Within optB88-vdW//rev-vdW-DF2, IrF adsorbed on CO-precovered Ir(111) with 3.9 CO per nm² (1.03 nm² cell) (remark: the same calculation in rev-vdW-DF2 missed its lab check on clean surfaces) is found to have a formation energy relative to Ir(s), HF(g) and H2(g) of 0.97 eV and a coverage-induced change in adsorption energy from the clean surface (positive if weaker) of 0.40 eV.

Fe substituting for Al at the (112) antiphase boundary in ruthenium monoaluminide (Pm-3m) (with a shift of 1/2[11-1], after sliding sideways from the ideal structure) was studied in r²SCAN, where its Bader charge on Fe at the site closest to the fault plane equals 0.15 e, its nearest-neighbour distance of Fe at the site closest to the fault plane equals 2.517 Å, its iron Bader net charge away from the fault (bulk-like site) equals 0.54 e, its Fe nearest-neighbour distance far from the fault plane equals 2.559 Å and its defect relaxation volume away from the fault, in the bulk-like region equals -1.0 Å3.

Ru(MeCp) adsorbed on Ru(0001) was studied in rev-vdW-DF2 (remark: this method missed its lab check), where its formation energy relative to Ru(s), CH4(g) and H2(g) equals 5.32 eV.

Within ωB97X-D3(BJ), gaseous Al(MeCp)Me⁻ (singlet, rearranged, anion of: methyl(methylcyclopentadienyl)aluminium) is found to have a vibrational zero-point energy of 3.927 eV.